DFT results

Task: estimate the r2SCAN meta-GGA result for a Ga atom (neighbours O at 1.89, 1.90, 2.00 and 2.13 Å; H at 1.64 Å; nearest metal Zn at 2.87 Å; 1.64 Å from the defect) at interstitial H (charge -1; as H on metal; nearest metals Ga at 1.6 Å, Zn at 1.8 Å, Zn at 2.5 Å, Ga at 2.6 Å and Zn at 2.7 Å) in a-InGaZnO4 cooled at a rate of 3 × 10¹² K/s (remark: not checked against measurements; a learned potential made the glass; usually not the lowest form at this charge; without the cell's charged background, about 0.2 eV higher per unit of positive charge; with the core hole its sign may differ).
Answer: Ga 1s binding energy shift without final-state effects, relative to the Ga average in the defect-free film 0.03 eV and Ga 1s BE shift (initial state only, same atom, defective minus pristine) -0.21 eV